Task: estimate the r2SCAN+rVV10 result for the band of the antisymmetric N-C stretch of CH3 bonded to N (mixed with the rock of CH3 bonded to N; skeletal bend at HfH bonded to five C, N and O; one mode per cell) at the reacting site after the step O-Hf(C5H5)(NMe2)2* → O-HfH(C5H5)(NMe2)* + MeN=CH2 (earlier: HfCp(NMe2)3 binds at O-H and loses NMe2 as HNMe2) on α-cristobalite SiO2(101) with a single-silanol density of 4.9 nm⁻² (1.6 nm² cell) (remark: the product may have lower forms).
Answer: mean bond distance of the stretching bonds 1.450 Å, Cartesian interatomic force constant along the bond 20.2 eV/Å² and share of the assigned vibration in the band 48 %

Task: estimate the DFT (PBEsol) result for the band of the Si-H stretch of SiH bonded to C and two Si (one mode per cell) at the reacting site after the step SiH2Cl2(g) → SiHCl2* + H* (at the two atoms of one dimer (bare Si and bare C)) on clean Si(001)-2×1 (2.4 nm² cell) (remark: the product may have lower forms).
Answer: mean bond distance of the stretching bonds 1.506 Å

Task: estimate the DFT (PBEsol) result for the band of the Al-O stretch of OH bonded to Al (the highest in wavenumber of 3 such; one mode per cell) on Al2O3 (amorphous, surface OH: 7.2 nm⁻²) (1.1 nm² cell) (remark: one small patch, and a learned potential made the glass).
Answer: mean bond distance of the stretching bonds 1.727 Å

Task: estimate the DFT (PBEsol) result for the band of the Si-F stretch of F bonded to Si (mixed with the Si-N stretch of NH bonded to two Si; motion of the slab's own bonds; the higher in wavenumber of 2 such; 2 modes per cell) on amorphous Si3N4 with 4.3 F and 4.3 NH per nm² (1.2 nm² cell) (remark: one small patch, and a learned potential made the glass).
Answer: mean bond distance of the stretching bonds 1.597 Å